DFT results

| Compound | Space group | Case | Theory | Remark | γ_surf [J m⁻²] |
|---|---|---|---|---|---|
| Zn2BiSb3 | P2_1/c | (100) surface | r²SCAN | - | 0.22 |
| Co17Al15 | P4/mmm | (110) surface | r²SCAN | - | 2.30 |
| SbI4 | P-43m | (310) surface | r2SCAN+rVV10 | perhaps lowered by a distortion | 0.09 |
| Sc2Ga2Hf5O16 | C2/m | (40-1) surface | r²SCAN | - | 1.17 |
| CsLiGa2S2Cl4 | P1 | (110) surface | r²SCAN | - | 0.22 |
| CuAmO2 | P6_3/mmc | (10-10) surface | r2SCAN+U | - | 0.68 |
| Ni4BeSi | C2/m | (111) surface, NSP calculation | r²SCAN | - | 2.35 |
| ZnGa2SnAs4 | I-4 | (110) surface | r²SCAN | may be polar | 0.73 |